DFT results

| compound | case | theory | remark | mean bond length of peroxide O bound to 2 cations (at the polarization's negative face) [Å] | mean Bader charge of peroxide O bound to 2 cations (at the polarization's negative face) [e] |
|---|---|---|---|---|---|
| polar o-phase (Pca21) Hf0.5Zr0.5O2 (100) film with 6 layers of metal ions and vacuum on both sides | polar axis c, Hf and Zr in alternate planes, with 2 × (O added as a peroxide) on each face per 26 Å² cell | r2SCAN+rVV10 | not checked against measurements | 2.14 | -0.69 |